Calculated properties

At the harmonic transition-state theory on RPBE//rev-vdW-DF2 level, BH₃(ads) → BH₂(ads) + H(ads) on Mo(110) at an O precoverage of 10.7 nm⁻² (surface cell area 1.12 nm²) (remark: the layer has a lower arrangement that the search missed; the barrier may be far too high, as the path may not begin at the reactant's lowest pose; the layer rearranges into a higher form than its reference, and a lower one may exist; the barrier may be too low, as DFT didn't follow the whole path) shows a log10 of the forward rate constant in s⁻¹ (200 °C) of 3.2, a log10 of the forward rate constant in s⁻¹ (300 °C) of 4.9 and a log10 of the forward rate constant in s⁻¹ (400 °C) of 6.2.